Calculations on ScHfZr$_{2}$P$_{4}$ (P2/m, monoclinic) with DFT-r2SCAN yield an unscreened plasma energy of the conduction electrons of 5.38 eV, a minimum Drude plasma frequency over polarization directions of 5.17 eV, a lowest plasmon excitation energy of 18.83 eV, a solar energy absorption of an opaque layer of 45 %, a daylight transmission at 10 nm thickness of 44 % and a spectral width of the indefinite-permittivity range of 0.00 eV.